First-principles data

* dried amorphous SiO₂ with 1.4 × 10¹⁴ free OH/cm² and strained, exposed surface Si, reaction Ru(EtCp)2 → RuC14H17* + H* (Ru(EtCp)2 = bis(ethylcyclopentadienyl)ruthenium) at a full inhibitor layer of aniline (bound by aniline → C6H6N* + H*; 1.4 per nm²), 1.45 nm² supercell, gas pressure 10 Pa: transition-state theory on HSE06-D3(BJ)//r2SCAN+rVV10 (remark: not checked against measurements; one patch of a glass that a learned potential made; the slab has a lower form; with estimated vibrations) Arrhenius activation energy of the reaction from the adsorbed state at 250 °C 2.51 eV, base-10 logarithm of the unimolecular rate constant from the adsorbed state in s⁻¹ at 250 °C -13.1, log10 of the reverse rate constant in s⁻¹ at 250 °C 2.1, base-10 logarithm of the per-site forward rate in s⁻¹ at 250 °C, assuming no reverse reaction -18.1
* clean tungsten (110) surface, reaction MoF6 → MoF5* + F* at a full inhibitor layer of aniline (bound by aniline → C6H6N* + ½ H2; 2.7 per nm²), less one molecule per cell,, 1.48 nm² supercell, gas pressure 10 Pa: transition-state theory on optB88-vdW//r2SCAN+rVV10 (remark: not checked against measurements; an unconfirmed saddle; with estimated vibrations) Arrhenius activation energy of the reaction from the adsorbed state at 400 °C 0.17 eV, base-10 logarithm of the unimolecular rate constant from the adsorbed state in s⁻¹ at 400 °C 12.0, log10 of the reverse rate constant in s⁻¹ at 400 °C 11.4, base-10 logarithm of the per-site forward rate in s⁻¹ at 400 °C, assuming no reverse reaction 4.1
* amorphous HfO2 with 6.7 OH per nm², reaction O-H* + HfCl4 → O-HfCl3* + HCl at a full inhibitor layer of imidazole (bound by imidazole + OH* → C3H3N2* + H2O; 3.3 per nm²), 1.19 nm² cell, gas at 10 Pa: transition-state theory on r2SCAN+rVV10 (remark: not checked against measurements; an unconfirmed saddle; one patch of a glass that a learned potential made; with estimated vibrations) Arrhenius activation energy of the reaction from the adsorbed state at 250 °C 1.11 eV, base-10 logarithm of the unimolecular rate constant from the adsorbed state in s⁻¹ at 250 °C 2.5, log10 of the reverse rate constant in s⁻¹ at 250 °C 9.1